Calculated properties

Buckingham (force field) predicts that TiO<sub>2</sub>(B) has an energy relative to anatase of 53.23 meV/atom.